DFT results

RPBE on rescaled r²SCAN geometries predicts that a pair of substitutional tungsten (replacing copper) and interstitial oxygen atoms in Cu (#225) (108-site supercell, 1.89 Å apart, sharing 3 host neighbours, O beside 3 Cu) (remark: not checked against measurements) has a binding energy (positive if they attract) of 0.591 eV.